DFT results

Formula & Symmetry & Case & Functional & Remark & Result & measured \\
\hline
SSe2Sn2Zn & P3m1 & - & DFT (PBEsol) & without LO-TO splitting & top zone-centre optical mode 317 cm-1 & - \\
β-elemental tin & - & -2.4% uniaxial strain parallel to [100] & DFT (PBEsol) & without LO-TO splitting & top zone-centre optical mode 133 cm-1 & Sn (β-Sn, I41/amd): highest zone-centre phonon 126.6 cm⁻¹ (Γ5 mode, zero-pressure value of fit to pressure data, Raman spectroscopy) \\
Cu2HgPbS4 & I-42m & - & DFT-LDA & - & average DOS within approximately ±0.2 eV of the Fermi level 0.280 states/eV per atom & - \\
AlAs5In5Sb & P1 & - & HSE06 hybrid DFT & - & heat of formation -0.20 eV atom⁻¹ & - \\
RhB2 & Pmmn & - & DFT-LDA & - & heat of formation -0.15 eV atom⁻¹ & - \\
AuGe2Zr & P4/mmm & - & r2SCAN meta-GGA & - & mean atomic volume 17.9 A^3/atom & - \\
CsSr2O6I & R3 & - & DFT (PBEsol) & - & Hill-averaged shear modulus GH 21.19 GPa; VRH-averaged elastic modulus E 56.98 GPa; elastic constant C11 104.7 GPa; elastic constant C12 51.50 GPa; elastic constant C13 45.07 GPa; elastic constant C33 70.49 GPa & - \\
As2SSc3 & Immm & pressure: 10 GPa & MS-B86bl & - & average DOS within approximately ±0.2 eV of the Fermi level 0.256 states/eV per atom & - \\